Calculated properties

compound; space group; case; functional; remark; result; experiment
alpha-WO3; P4/ncc, No. 130; -; DFT (PBEsol); -; calculated minimum direct band gap 1.066 eV; WO3 (P21/c): smallest direct gap 3.5 eV (direct optical gap, photoelectrochemical)
HfV5CN5; P3m1, No. 156; biaxial ε∥ = -3.6%, (0001) plane; MACE-MPA-0 (machine-learned potential); -; "elastic strain energy 31.49 meV/atom; mean in-plane normal stress in the tension-positive convention -15.53 GPa"; -
Ti2Ta2NbVC6; Amm2, No. 38; -4.5% [001] uniaxial strain; CHGNet 0.3.0 (machine-learned potential); -; "elastic strain energy 21.15 meV/atom; applied uniaxial stress (σ > 0 for tension) -16.13 GPa"; -
ZrTi3O8; P1, No. 1; using the Hf3ZrO8 cell parameters; DFT (PBE); -; calculated minimum direct band gap 2.496 eV; -
R-Nb2O5; C2/m; +1% uniaxial strain along [010]; DFT (PBE); -; "elastic strain energy 0.914 meV/atom; applied uniaxial stress (σ > 0 for tension) 2.038 GPa"; -
Al2TeSe; Cm, No. 8; -; HSE06@PBE; -; calculated minimum direct band gap 1.681 eV; -
KRuMnAs2; I-4m2; -; DFT (PBEsol); -; E_form -0.35 eV per atom; -
CaZnO2; P-4m2, No. 115; biaxial ε∥ = +0.75%, (001) plane; DFT (PBEsol); -; lowest optical phonon frequency at Γ (imaginary shown as negative) 179.5 1/cm; -
WTiSi2; Pmc2_1, No. 26; -0.75% [010] uniaxial strain; PET-OMat-S (machine-learned potential); -; V/N 14.4 A^3/atom; -
Mg4Se3Te; P3m1, No. 156; -; DFT-LDA; -; electron band mass 0.17 m_e; -
Lu2ScIn9; P-3m1; -0.8% biaxial strain in the (11-20) plane; DFT (PBE); -; "density of states within about 0.4 eV of the Fermi energy 0.438 states/eV per atom; mean in-plane normal stress in the tension-positive convention -0.817 GPa"; -
CSi2O6; C222; at 12 GPa; HSE06@PBE; -; calculated bandgap energy 8.03 eV; -
cubic Na3OCl; -; using the Na3OBr cell parameters; r2SCAN meta-GGA; -; electron band mass 0.38 m_e; -
BaGd; Pm-3m, No. 221; biaxial ε∥ = +1%, (001) plane; DFT-LDA; -; magnetic moment 3.75 μ_B/atom; -
KCuMoN2; P-4m2, No. 115; -; PET-OMat-S (machine-learned potential); -; "C11 142.9 GPa; C12 114.3 GPa; C13 19.70 GPa; C33 94.98 GPa; C44 -8.15 GPa"; -
Mg2In2O5; P6_3/mmc, No. 194; (11-20) biaxial strain, ε∥ = +2%, ε⊥ = 0; DFT (PBE); -; calculated minimum direct band gap 1.471 eV; -
W2MoSi6; C2/m, No. 12; biaxial ε∥ = -1%, (001) plane; DFT (PBEsol); -; "distance from tungsten to the furthest atom in its first coordination sphere 2.618 angstrom; strain along the (001) plane normal 0.367 %"; -
GaAl2N3; Cm, No. 8; biaxial ε∥ = -0.75%, (010) plane; DFT-LDA; -; electron band mass 0.28 m_e; -
HfGe2NbO8; Pmm2, No. 25; -; r2SCAN+rVV10; doubtful; density of states within about 0.4 eV of the Fermi energy 0.202 states/eV per atom; -
α-LiAlO2; -; biaxial ε∥ = -2.4%, (0001) plane; rSCAN; -; calculated minimum direct band gap 8.216 eV; -
AgInOS; P3m1, No. 156; -; PBE+D3(BJ); doubtful; avg. Fermi velocity vF 2.897 10⁵ m/s; -
Fe3NiN; Pm-3m; -; DFT (PBE); -; V/N 10.8 A^3/atom; -
In2GaAlS6; Cm, No. 8; -; DFT (PBEsol); -; V/N 20.7 A^3/atom; -
PbSnO2; -; 2D sheet, biaxial strain ε∥ = +2%; PBE0@PBE; doubtful; ionization potential (IP) 6.54 eV; -